Computed values

Compound	Case	Method	Remark	Result
MoF6(a) → MoF5(a) + F(a) on the Mo(321) surface with a preadsorbed fluorine density of 10.8 atoms/nm²	1.11 nm² cell	optB88-vdW//rev-vdW-DF2	the same calculation in rev-vdW-DF2 missed its lab check on clean surfaces' barriers; any barrier to entering the layer is left out	transition-state energy referenced to the vapor-phase reactant -0.81 eV
HCHO* dissociation to HCO* and H* on the PhEt-covered Ru(0001) surface (1.3 PhEt/nm²)	1.59 nm² cell, PhEt: ethylbenzene	RPBE//rev-vdW-DF2	any barrier to entering the layer is left out	transition-state energy referenced to the vapor-phase reactant -0.43 eV
Rh(acac)(CO)2(ads) → Rh(acac)(CO)(ads) + CO(ads) on Rh(211) at a precoverage of 7.9 O nm⁻²	1.78 nm² cell, acac: acetylacetonate	RPBE//rev-vdW-DF2	-	transition-state energy referenced to the vapor-phase reactant 2.41 eV
decomposition of surface-bound Ir(CH2CHCH2)(CO)3 to surface-bound Ir(CH2CCH2)(CO)3 and H on Ir(211) with 7.7 coadsorbed NH per nm²	1.82 nm² cell	optB88-vdW//rev-vdW-DF2	the same calculation in rev-vdW-DF2 missed its lab check on clean surfaces' barriers; the barrier may be far too high, as the path may not begin at the reactant's lowest pose	transition-state energy referenced to the vapor-phase reactant -2.37 eV; ΔE_TS relative to the clean surface (gas-phase reference for both) 1.41 eV